Task: estimate the HSE06 result for amorphous In2O3 (remark: a learned potential made the glass; this method's gaps are too narrow, to judge by measurements; larger cells give narrower gaps).
Answer: calculated gap with tail states 1.99 eV

Q: What does DD-RSH-CAM (Thomas-Fermi range) give for amorphous In-Sn oxide (In:Sn = 9:1) (remark: a learned potential made the glass; not checked against measurements; this method's gaps are too wide, to judge by measurements on In-Ga-Zn oxides; larger cells give narrower gaps)?
A: The calculated gap with tail states is 3.24 eV.

Q: What does TASK give for amorphous indium gallium zinc oxide with In:Ga:Zn = 10:1:1 (remark: a learned potential made the glass; this method's gaps are too narrow, to judge by measurements; larger cells give narrower gaps)?
A: The calculated gap with tail states is 1.93 eV.

Task: estimate the HSE06 result for amorphous Sn-Zn oxide (Sn:Zn = 2:1) (remark: a learned potential made the glass; not checked against measurements; this method's gaps are too narrow, to judge by measurements on In-Ga-Zn oxides; larger cells give narrower gaps).
Answer: calculated gap with tail states 2.21 eV

Q: What does HISS give for amorphous indium gallium zinc oxide with In:Ga:Zn = 3:1:1 (remark: a learned potential made the glass; larger cells give narrower gaps)?
A: The calculated gap with tail states is 3.12 eV.

Task: estimate the G₀W₀@r2SCAN result for amorphous In-Ga-Zn oxide (In:Ga:Zn = 1:3:6) (remark: a learned potential made the glass; larger cells give narrower gaps).
Answer: calculated gap with tail states 3.18 eV

Q: What does HSE06 give for amorphous Ga–Zn mixed oxide, Ga:Zn = 1:5 in at.% (remark: a learned potential made the glass; this method's gaps are too narrow, to judge by measurements; larger cells give narrower gaps)?
A: The calculated gap with tail states is 2.52 eV.

Q: What does HSE06 on r2SCAN+rVV10 cells give for amorphous SiBCN with 8% H (remark: the glass is a bond-switching model)?
A: The calculated gap with tail states is 3.32 eV.

Task: estimate the HSE06 result for amorphous In-Sc oxide (In:Sc = 5:1) (remark: a learned potential made the glass; not checked against measurements; this method's gaps are too narrow, to judge by measurements on In-Ga-Zn oxides; larger cells give narrower gaps).
Answer: calculated gap with tail states 2.43 eV

Task: estimate the HISS result for amorphous In-Ga-Mg oxide (In:Ga:Mg = 1:1:1) (remark: a learned potential made the glass; not checked against measurements; larger cells give narrower gaps).
Answer: calculated gap with tail states 3.87 eV

Q: What does DD-RSH-CAM (Thomas-Fermi range) give for amorphous SnO2 (remark: a learned potential made the glass; not checked against measurements; this method's gaps are too wide, to judge by measurements on In-Ga-Zn oxides; larger cells give narrower gaps)?
A: The calculated gap with tail states is 3.57 eV.

Q: What does HISS give for amorphous InGaZnO4 (cooled at 3 K/ps) (remark: a learned potential made the glass; larger cells give narrower gaps)?
A: The calculated gap with tail states is 3.52 eV.

Q: What does HSE06 on r2SCAN+rVV10 cells give for amorphous TiSi2O6 (remark: a learned potential made the glass)?
A: The calculated gap with tail states is 5.08 eV.

Task: estimate the r²SCAN result for amorphous indium aluminum zinc oxide with In:Al:Zn = 3:1:2 (remark: a learned potential made the glass; not checked against measurements; this method's gaps are too narrow, to judge by measurements on In-Ga-Zn oxides; larger cells give narrower gaps).
Answer: calculated gap with tail states 1.37 eV

Task: estimate the DD-PBE0 on r2SCAN+rVV10 cells result for amorphous SiOₓ with x = 1.5 (remark: the glass is a bond-switching model).
Answer: calculated gap with tail states 5.84 eV

Task: estimate the HSE06 result for amorphous indium gallium zinc oxide with In:Ga:Zn = 5:1:6 (remark: a learned potential made the glass; this method's gaps are too narrow, to judge by measurements; larger cells give narrower gaps).
Answer: calculated gap with tail states 2.17 eV

Task: estimate the DD-RSH-CAM (Thomas-Fermi range) result for amorphous indium gallium tin oxide with In:Ga:Sn = 4:1:1 (remark: a learned potential made the glass; not checked against measurements; this method's gaps are too wide, to judge by measurements on In-Ga-Zn oxides; larger cells give narrower gaps).
Answer: calculated gap with tail states 3.62 eV

Task: estimate the HSE06 result for amorphous In–Ga mixed oxide, In:Ga = 1:1 in at.% (remark: a learned potential made the glass; this method's gaps are too narrow, to judge by measurements; larger cells give narrower gaps).
Answer: calculated gap with tail states 2.66 eV

Q: What does DD-PBE0 on r2SCAN+rVV10 cells give for amorphous Si4O5N2 (remark: a learned potential made the glass)?
A: The calculated gap with tail states is 7.70 eV.

Task: estimate the DD-PBE0 on r2SCAN+rVV10 cells result for amorphous Si3N4 (remark: a learned potential made the glass).
Answer: calculated gap with tail states 4.98 eV

Q: What does HISS give for amorphous In-Ga-Zn oxide (In:Ga:Zn = 1:1:2) (remark: a learned potential made the glass; larger cells give narrower gaps)?
A: The calculated gap with tail states is 3.40 eV.

Task: estimate the G₀W₀@r2SCAN result for amorphous In-Ga-Zn oxide (In:Ga:Zn = 5:1:3) (remark: a learned potential made the glass; larger cells give narrower gaps).
Answer: calculated gap with tail states 2.42 eV

Task: estimate the HSE06 on r2SCAN+rVV10 cells result for organosilicate glass (SiCOH) with two methyl groups to three Si (remark: the glass is a bond-switching model).
Answer: calculated gap with tail states 7.13 eV

Task: estimate the HISS result for amorphous indium gallium zinc oxide with In:Ga:Zn = 2:1:2 (remark: a learned potential made the glass; larger cells give narrower gaps).
Answer: calculated gap with tail states 3.23 eV